{"compound": "Ti2Cd", "space_group": "I4/mmm", "method": "LDA", "calculated energy gap [eV]": 0.0}